formula & space group & case & functional & remark & isotropic part of the ²⁵Mg hyperfine tensor [MHz] & anisotropic ²⁵Mg hyperfine coupling constant b (A∥ = a + 2b) [MHz] \\
\hline
rock-salt magnesium oxide & - & Li-N pair (LiMg–NO), charge +3, spin 1/2, about Cs symmetry, nucleus: Mg with 6 O at 2.03 to 2.42 Å, 3.23 Å from the atom with the most spin, mean of 2 alike & PBEsol on HSE06 geometries & the isotropic part lacks core polarization & -0.36 & -0.17 \\
alpha-Al2O3 & R-3c & Mg on Al's site next to Y on Al's site, charge +1, spin 1, about C1 symmetry, nucleus: Mg with 5 O at 1.88 to 2.41 Å, part of the defect, 2.51 Å from the atom with the most spin & HSE06 & the isotropic part lacks core polarization & 2.25 & -0.10 \\
4H-silicon carbide & - & C-Mg pair (CSi–MgSi), 4H polytype, charge +1, spin 3/2, on the hexagonal site of Si and the quasi-cubic site of Si, about Cs symmetry, nucleus: Mg with 4 C at 2.13 to 2.24 Å, part of the defect, 3.02 Å from the atom with the most spin & DD-PBE0 on HSE06 geometries & the isotropic part lacks core polarization & 6.75 & 0.85 \\